Computed values

rhombohedral Fe3LaB4O12 in R32, S-for-O substitution (site 3 of 3), 8.33% S doping by PBEsol+DMFT (remark: not the ground state) => max. long-lived d moment (PM state) 4.759 μ_B, largest instantaneous d-electron local moment 4.781 μ_B
VMoSe3Te in Imm2 by rev-vdW-DF2 => formation enthalpy -0.58 eV per atom
tetragonal AlSc2Si2 in P4/mbm, (100) surface plane, 13.1 Å thick by HSE06 (remark: doubtful: it includes the strain energy of another functional's geometry) => E_surf 1.54 J/m2
cubic MoV4Zr in F-43m, neutral vacant Zr site, periodic cell with 24 atoms by PBEsol => density of states within about 0.4 eV of the Fermi energy 1.371 states/eV per atom
monoclinic Cd4HgS2Se3 in Cm by PBEsol => calculated band gap 0.15 eV
Cd6S5Se in P1, P substituting for S (site 5 of 5), 1 in 10 by r2SCAN+D4 (remark: doubtful: the moment doesn't fit the electron count, so bands are partly filled on this k-mesh) => net spin magnetic moment per cell 0.877 μ_B, maximum atom-resolved spin moment 0.216 μ_B
hexagonal Cu4Sc4PO7 in P-6m2, middle one of the dopant pairs by r²SCAN => net spin magnetic moment per cell 2 μ_B, maximum atom-resolved spin moment 0.278 μ_B
monoclinic Al2B5N7 in Cm, Cd-for-Al substitution, 1-in-6 replacement by optB86b-vdW => calculated maximum gap around the Fermi energy 1.986 eV, calculated energy separation between the highest filled and lowest empty states 0.148 eV
orthorhombic InRh2Y2 in Immm by SevenNet-l3i5 (machine-learned potential) => Voigt–Reuss–Hill shear modulus 26.10 GPa, Young's modulus (Voigt–Reuss–Hill average) 72.13 GPa, isotropic Poisson ratio (VRH) 0.382, vL (polycrystal) 4.228 km s⁻¹, aggregate shear-wave velocity VS 1.847 km s⁻¹, Debye temperature derived from elastic moduli 222.8 K
tetragonal Ag3Zr2 in I4/mmm, (110) surface plane, 4.7 Å thick by HSE06 => E_vac − EF 3.84 eV
monoclinic In4Ni3 in C2/m by PBEsol (remark: without LO-TO splitting) => maximum zone-center phonon frequency (no LO-TO splitting) 230 cm-1
Sr2AlNbO6 in Fm-3m, Cr substituting for Al, 1 in 4 by evGW0@r2SCAN => calculated maximum gap around the Fermi energy 3.971 eV, calculated energy separation between the highest filled and lowest empty states 3.971 eV
trigonal Bi2Zn2Ba in P-3m1, (10-11) surface plane, 10.8 Å thick by HSE06 => electron affinity (EA) 3.35 eV
Cs4H2FBr in Pmmm by LDA => conduction-band effective mass 0.63 m_e
monoclinic BiAcKCsTe4 in P2/m by r²SCAN => atomic volume 42.7 A^3/atom
In6GaP6Sb in Cm, neutral Sb-on-In antisite (site 6 of 6), 42-atom cell by HSE06 (remark: doubtful: the run may have ended in a false, metastable or unconverged electronic or spin state) => calculated energy separation between the highest filled and lowest empty states 0.040 eV